Sulfur substituting for nitrogen in aluminium nitride (charge 0, spin 1/2, about Cs symmetry, nucleus: N with 4 Al at 1.85 to 1.90 Å, 3.29 Å from the atom with the most spin) was studied in r²SCAN on HSE06 geometries (remark: in a test radical the isotropic part was over 25% off the all-electron value), where its ¹⁴N isotropic hyperfine coupling constant equals 33.5 MHz and its nitrogen-14 anisotropic hyperfine parameter (A∥ − a)/2 equals 2.11 MHz.